1. PtFe2Mn3 (space group No. 156): PBEsol+DMFT (remark: not the ground state) largest long-lived d-shell local moment in the paramagnetic state 3.657 Bohr magnetons, largest equal-time local magnetic moment of any d shell 3.792 Bohr magnetons
2. Fe2CrS4 (space group No. 2): PBEsol+DMFT largest long-lived d-shell local moment in the paramagnetic state 1.414 Bohr magnetons, largest equal-time local magnetic moment of any d shell 2.339 Bohr magnetons, quasiparticle mass enhancement 1/Z 2.325
3. RuTiBaO6 (space group No. 162): PBEsol+DMFT largest long-lived d-shell local moment in the paramagnetic state 0.426 Bohr magnetons, largest equal-time local magnetic moment of any d shell 1.727 Bohr magnetons, quasiparticle mass enhancement 1/Z 1.128
4. Y2NiO4 (space group I4/mmm): PBEsol+DMFT largest long-lived d-shell local moment in the paramagnetic state 1.797 Bohr magnetons, largest equal-time local magnetic moment of any d shell 1.860 Bohr magnetons
5. MoCdF6 (space group No. 148), (0001) biaxial strain, ε = -1.6%: PBEsol+DMFT largest long-lived d-shell local moment in the paramagnetic state 1.865 Bohr magnetons, largest equal-time local magnetic moment of any d shell 2.090 Bohr magnetons
6. MnGe (space group No. 191): PBEsol+DMFT largest long-lived d-shell local moment in the paramagnetic state 1.830 Bohr magnetons, largest equal-time local magnetic moment of any d shell 2.550 Bohr magnetons
7. Pd4Mn3Fe2 (space group No. 12): PBEsol+DMFT (remark: not the ground state) largest long-lived d-shell local moment in the paramagnetic state 3.794 Bohr magnetons, largest equal-time local magnetic moment of any d shell 3.902 Bohr magnetons
8. PbGa3Co4 (space group No. 123), in the unit cell of Co4Ga3Ge: PBEsol+DMFT largest long-lived d-shell local moment in the paramagnetic state 0.257 Bohr magnetons, largest equal-time local magnetic moment of any d shell 1.347 Bohr magnetons, quasiparticle mass enhancement 1/Z 1.494
9. SnCo3Y3 (space group No. 63): PBEsol+DMFT largest long-lived d-shell local moment in the paramagnetic state 0.322 Bohr magnetons, largest equal-time local magnetic moment of any d shell 1.472 Bohr magnetons, quasiparticle mass enhancement 1/Z 1.412
10. Sn2Co4CuMn (space group No. 123), (001) biaxial strain, ε = +0.75%: PBEsol+DMFT largest long-lived d-shell local moment in the paramagnetic state 3.343 Bohr magnetons, largest equal-time local magnetic moment of any d shell 3.534 Bohr magnetons
11. MgLa2NiIn (space group P4/mmm), +4.5% shear strain between [110] and [001]: PBEsol+DMFT largest long-lived d-shell local moment in the paramagnetic state 0.014 Bohr magnetons, largest equal-time local magnetic moment of any d shell 0.948 Bohr magnetons, quasiparticle mass enhancement 1/Z 1.018
12. IrCo3Ni (space group Imm2): PBEsol+DMFT largest long-lived d-shell local moment in the paramagnetic state 0.848 Bohr magnetons, largest equal-time local magnetic moment of any d shell 1.631 Bohr magnetons, quasiparticle mass enhancement 1/Z 1.976
13. VTl2SCl5 (space group No. 107): PBEsol+DMFT largest long-lived d-shell local moment in the paramagnetic state 0.000 Bohr magnetons, largest equal-time local magnetic moment of any d shell 1.624 Bohr magnetons
14. FeRuSr2O6 (space group No. 12), +1% uniaxial deformation along [100], cell otherwise fixed: PBEsol+DMFT largest long-lived d-shell local moment in the paramagnetic state 4.608 Bohr magnetons, largest equal-time local magnetic moment of any d shell 4.646 Bohr magnetons
15. CuCaO2 (space group No. 65), under 8 GPa: PBEsol+DMFT largest long-lived d-shell local moment in the paramagnetic state 0.765 Bohr magnetons, largest equal-time local magnetic moment of any d shell 0.910 Bohr magnetons
16. AgCu2O4 (space group Imma), -1% biaxial strain in the (010) plane: PBEsol+DMFT largest long-lived d-shell local moment in the paramagnetic state 0.270 Bohr magnetons, largest equal-time local magnetic moment of any d shell 0.848 Bohr magnetons, quasiparticle mass enhancement 1/Z 1.752
17. ZrTi2Se4Te2 (space group No. 164): PBEsol+DMFT largest long-lived d-shell local moment in the paramagnetic state 0.085 Bohr magnetons, largest equal-time local magnetic moment of any d shell 1.504 Bohr magnetons, quasiparticle mass enhancement 1/Z 1.127
18. B2 CoGa (space group Pm-3m), +3.6% uniaxial strain along [001]: PBEsol+DMFT largest long-lived d-shell local moment in the paramagnetic state 0.199 Bohr magnetons, largest equal-time local magnetic moment of any d shell 1.372 Bohr magnetons, quasiparticle mass enhancement 1/Z 1.523
19. Pd5VSi (space group No. 123): PBEsol+DMFT largest long-lived d-shell local moment in the paramagnetic state 2.053 Bohr magnetons, largest equal-time local magnetic moment of any d shell 2.586 Bohr magnetons
20. RuCo2Si2 (space group No. 160): PBEsol+DMFT largest long-lived d-shell local moment in the paramagnetic state 0.334 Bohr magnetons, largest equal-time local magnetic moment of any d shell 1.442 Bohr magnetons, quasiparticle mass enhancement 1/Z 1.484
21. Pd2CoTi2Si4 (space group No. 164), [11-20] axis strained uniaxially by +1.6%: PBEsol+DMFT largest long-lived d-shell local moment in the paramagnetic state 0.191 Bohr magnetons, largest equal-time local magnetic moment of any d shell 1.629 Bohr magnetons, quasiparticle mass enhancement 1/Z 1.159
22. ordered Mg0.5Zn0.5CuO2 (space group No. 25): PBEsol+DMFT largest long-lived d-shell local moment in the paramagnetic state 0.893 Bohr magnetons, largest equal-time local magnetic moment of any d shell 0.964 Bohr magnetons
23. VTaSe5 (space group No. 2): PBEsol+DMFT largest long-lived d-shell local moment in the paramagnetic state 0.884 Bohr magnetons, largest equal-time local magnetic moment of any d shell 2.043 Bohr magnetons, quasiparticle mass enhancement 1/Z 1.659
24. ZnCuS2O8 (space group No. 12), (001) biaxial strain, ε = +1.5%: PBEsol+DMFT largest long-lived d-shell local moment in the paramagnetic state 0.964 Bohr magnetons, largest equal-time local magnetic moment of any d shell 0.987 Bohr magnetons
25. Pd2BaSi (space group No. 59): PBEsol+DMFT largest long-lived d-shell local moment in the paramagnetic state 0.013 Bohr magnetons, largest equal-time local magnetic moment of any d shell 0.628 Bohr magnetons, quasiparticle mass enhancement 1/Z 1.008
26. BaEr2CoO5 (space group Immm): PBEsol+DMFT largest long-lived d-shell local moment in the paramagnetic state 2.786 Bohr magnetons, largest equal-time local magnetic moment of any d shell 2.833 Bohr magnetons
27. K2MoOCl5 (space group I4mm), -3% uniaxial strain along [100]: PBEsol+DMFT largest long-lived d-shell local moment in the paramagnetic state 0.927 Bohr magnetons, largest equal-time local magnetic moment of any d shell 1.736 Bohr magnetons
28. ZrVS3Se (space group Pm), -0.75% uniaxial strain along [010]: PBEsol+DMFT largest long-lived d-shell local moment in the paramagnetic state 0.952 Bohr magnetons, largest equal-time local magnetic moment of any d shell 1.940 Bohr magnetons, quasiparticle mass enhancement 1/Z 1.790
29. PdCo3Te8 (space group No. 12): PBEsol+DMFT largest long-lived d-shell local moment in the paramagnetic state 0.078 Bohr magnetons, largest equal-time local magnetic moment of any d shell 1.321 Bohr magnetons, quasiparticle mass enhancement 1/Z 1.106
30. FeCo3Mn4 (space group No. 123): PBEsol+DMFT largest long-lived d-shell local moment in the paramagnetic state 3.096 Bohr magnetons, largest equal-time local magnetic moment of any d shell 3.362 Bohr magnetons
31. Al5AuMn4 (space group No. 123): PBEsol+DMFT largest long-lived d-shell local moment in the paramagnetic state 2.234 Bohr magnetons, largest equal-time local magnetic moment of any d shell 2.740 Bohr magnetons
32. Cu2CdO3 (space group No. 59): PBEsol+DMFT largest long-lived d-shell local moment in the paramagnetic state 0.826 Bohr magnetons, largest equal-time local magnetic moment of any d shell 0.933 Bohr magnetons